Formula; Space group; System; Functional; Vacuum work function [eV]
Zr3Hg; Pm-3n, #223; (210) face; r2SCAN; 3.73
Cd3Bi4Sb2; P-1; (101) surface; r2SCAN+rVV10; 4.07